Calculated properties

At the DFT-LDA level, Mg₂Ge [Pnma] (remark: doubtful: it includes the strain energy of another functional's geometry) shows an energy relative to the Fm-3m structure of 54.17 meV/atom.